Simulation summary

Compound, Symmetry, Theory, Result
Al8Mo11ReN24, No. 38, r²SCAN, bulk elastic modulus 286 GPa
RbYSiS4, P21, r²SCAN, total magnetic moment per atom 0.0 μB/atom